Simulation summary

- amorphous InGaZnO4 with a low mass density of 5.24 g cm⁻³, O atom (bonded to 1 Ga and 2 Zn; 3.37 Å from the defect) at interstitial H (charge -1; as a hydroxyl; nearest metals Ga at 2.5 Å, Ga at 2.7 Å, In at 2.7 Å, Ga at 3.3 Å and Zn at 3.3 Å): HSE06 on r2SCAN geometries (remark: such values missed their lab check; a learned potential made the glass; metals trap two of the electrons, and in HSE06 such forms are almost never as stable as charge +1; includes a lasting rearrangement of the glass) oxygen-17 quadrupolar coupling C_Q 5.35 MHz